Computed values

- Si–O glass (33.3 at.% Si and 66.7 at.% O), P_Si defect: HSE (remark: this method missed its lab check; a learned potential made the glass; HSE06 spreads holes too much in silica) 1σ site-to-site variation in the vertical trap level above E_V, charge state change 0 to +1 0.30 eV, 1σ site-to-site variation in the vertical trap level above E_V, charge state change -1 to 0 0.83 eV
- amorphous Ti38Zr34Ta28 oxide: r²SCAN+rVV10 (remark: a learned potential made the glass) density ρ 5.69 g/cc
- HfBaSiLaOxNy glass (Hf:Ba:Si:La = 50:24:18:8, O:N = 58:42): r²SCAN+rVV10 (remark: a learned potential made the glass; this method failed its lab check; its conductivities tend to be low) AF thermal conductivity at room temperature 0.555 W/mK, thermal diffusivity at room temperature 0.275 mm²/s
- amorphous Ge28Sb9Te63: r²SCAN+rVV10 (remark: a learned potential made the glass; this method failed its lab check; its conductivities tend to be low) κ_AF(100 K) 0.135 W/mK, κ_AF(150 K) 0.140 W/mK, κ_AF(200 K) 0.142 W/mK, κ_AF(250 K) 0.143 W/mK, κ_AF(400 K) 0.144 W/mK, κ_AF(500 K) 0.144 W/mK
- Ge0.26Si0.18Te0.19Se0.37 glass: r²SCAN+rVV10 (remark: a learned potential made the glass; this method failed its lab check; its conductivities tend to be low) κ_AF(600 K) 0.153 W/mK
- amorphous Si80Y15Al5 oxynitride with 23% N: a learned potential density ρ 2.916 g/cc, number of atoms per unit volume 74.620 atoms/nm³, average cation CN 4.345
- SiYAlOxNy glass (Si:Y:Al = 70:24:6, O:N = 50:50): r²SCAN+rVV10 (remark: a learned potential made the glass; this method failed its lab check; its conductivities tend to be low) κ_AF(100 K) 0.413 W/mK, κ_AF(150 K) 0.606 W/mK, κ_AF(200 K) 0.748 W/mK, κ_AF(250 K) 0.852 W/mK, κ_AF(400 K) 1.04 W/mK, κ_AF(500 K) 1.10 W/mK
- Ge0.11As0.47Te0.164Se0.256 glass: a learned potential density ρ 4.622 g/cc, number of atoms per unit volume 33.007 atoms/nm³, average number of nearest neighbors per atom 2.720
- Ge0.11As0.06Sb0.12Te0.71 glass: r²SCAN+rVV10 (remark: a learned potential made the glass) harmonic specific heat at 500 K 0.210 kJ/(kg K), harmonic specific heat at 600 K 0.210 kJ/(kg K)
- SiCaOxNy glass (Si:Ca = 60:40, O:N = 59:41): r²SCAN with HSE06's shift (remark: a learned potential made the glass) theoretical Tauc bandgap E_g 5.166 eV, n at 633 nm 1.801
- Zr–Si–O glass (16.7 at.% Zr, 16.7 at.% Si and 66.7 at.% O), V_O defect: HSE (remark: this method missed its lab check; a learned potential made the glass; only 3 of 6 sites gave a value) 1σ site-to-site variation in the vertical trap level above E_V, charge state change +2 to +1 0.17 eV, 1σ site-to-site variation in the vertical trap level above E_V, charge state change +1 to 0 0.22 eV, 1σ site-to-site variation in the vertical trap level above E_V, charge state change -2 to -1 0.35 eV
- Al–O glass (40 at.% Al and 60 at.% O), Li_Al defect, avg. over sites: HSE (remark: this method missed its lab check; a learned potential made the glass; only 3 of 6 sites gave a value) ε_vert(-2→-1) − E_VBM 0.59 eV, vertical (Franck–Condon) -2 → -1 transition level below the CBM 4.90 eV
- amorphous Sn73Zn27 oxide: r²SCAN+rVV10 (remark: a learned potential made the glass) harmonic specific heat at 500 K 0.462 kJ/(kg K), harmonic specific heat at 600 K 0.477 kJ/(kg K)
- Nb0.47Ti0.38Si0.15O2.235 glass: r²SCAN+rVV10 (remark: a learned potential made the glass) 300 K min. thermal conductivity (Cahill-Pohl) 0.96 W/mK, κ_min (Cahill-Pohl, high-T limit) 1.1 W/mK, longitudinal acoustic velocity 5.23 km s⁻¹, transverse sound velocity 2.85 km s⁻¹
- amorphous Ge36Si9Se55: a learned potential density ρ 4.279 g/cc, number of atoms per unit volume 35.737 atoms/nm³, average number of nearest neighbors per atom 2.910
- Ag0.22Ge0.19As0.29Se0.3 glass: r²SCAN+rVV10 (remark: a learned potential made the glass; this method failed its lab check; its conductivities tend to be low) κ_AF(600 K) 0.211 W/mK
- Si0.5B0.45Li0.05O1.7 glass: r²SCAN+rVV10 (remark: a learned potential made the glass; the cells have voids) ε_∞ 2.21, static dielectric constant 3.99
- Hf0.69Nb0.25Bi0.06O2.095 glass: r²SCAN+rVV10 (remark: a learned potential made the glass; this method failed its lab check; its conductivities tend to be low) AF thermal conductivity at room temperature 0.747 W/mK, thermal diffusivity at room temperature 0.312 mm²/s
- Ge0.19Sb0.17Se0.64 glass: r²SCAN+rVV10 (remark: a learned potential made the glass) harmonic specific heat at 100 K 0.207 kJ/(kg K), harmonic specific heat at 150 K 0.245 kJ/(kg K), harmonic specific heat at 200 K 0.263 kJ/(kg K), harmonic specific heat at 250 K 0.273 kJ/(kg K), harmonic specific heat at room temperature 0.279 kJ/(kg K), harmonic specific heat at 400 K 0.285 kJ/(kg K)
- Ge0.35Te0.5Se0.15 glass: r²SCAN+rVV10 (remark: a learned potential made the glass; this method failed its lab check; its conductivities tend to be low) AF thermal conductivity at room temperature 0.142 W/mK, thermal diffusivity at room temperature 0.115 mm²/s
- Ga0.27Ge0.38Se0.35 glass: r²SCAN (remark: a learned potential made the glass) static dielectric constant 15.811
- Si0.56Sr0.23Al0.15B0.06O1.665 glass: r²SCAN with HSE06's shift (remark: a learned potential made the glass) theoretical Tauc bandgap E_g 6.481 eV, n at 633 nm 1.562
- Ga0.06Ge0.13Sb0.28Te0.53 glass: r²SCAN+rVV10 (remark: a learned potential made the glass) harmonic specific heat at 100 K 0.178 kJ/(kg K), harmonic specific heat at 150 K 0.197 kJ/(kg K), harmonic specific heat at 200 K 0.205 kJ/(kg K), harmonic specific heat at 250 K 0.209 kJ/(kg K), harmonic specific heat at room temperature 0.211 kJ/(kg K), harmonic specific heat at 400 K 0.213 kJ/(kg K)
- amorphous Al73Ba22B5 oxynitride with 47% N: r²SCAN (remark: a learned potential made the glass) static dielectric constant 10.346